Simulation summary

We ran r2SCAN on ScNiRhIr (Pmmm) and found that its size of the Ir NMR quadrupolar coupling C$_{Q}$ is 259 MHz and its highest NQR transition frequency for Ir is 131 MHz.
We ran r2SCAN+rVV10 with HSE06 band edges on a native Ba interstitial in LiBaAs (P-6m2) (remark: further charges may be stable) and found that its charge-state transition level (+1/+2) referenced to the VBM is 0.73 eV, its charge-state transition level (+1/+2) under the CBM is 0.50 eV, its charge-state transition level (0/+1) referenced to the VBM is 1.02 eV and its charge-state transition level (0/+1) under the CBM is 0.20 eV.
When AgScS$_{2}$ (P-3m1) is calculated with r2SCAN + spin-orbit coupling (remark: The undoped crystal's own electrons and holes change the coefficient by 10 μV/K or more up to 10¹⁸ per cm³ at 900 K, and the second set's often at heavier doping and lower temperature too. Those values hang on the gap, and on giving electrons and holes the same relaxation time. r2SCAN usually makes a gap too narrow. HSE06 gives these bands a gap of 1.91 eV), the intrinsic thermopower at 600 K is 154 uV/K.
When Mn3FeCr8O16 (Cm) is calculated with r2SCAN, the Curie–Weiss temperature is -257 K.